compound	symmetry	case	theory	remark	result
1T-ZrTe2	P-3m1	-	rSCAN	-	density of states within about 0.2 eV of the Fermi level 0.237 states/eV per atom; mean Fermi velocity 3.985 10⁵ m/s
LaPtPdIn2	P4/nmm	+1.5% shear strain between [110] and [001]	PBEsol	doubtful	density of states within about 0.2 eV of the Fermi level 0.685 states/eV per atom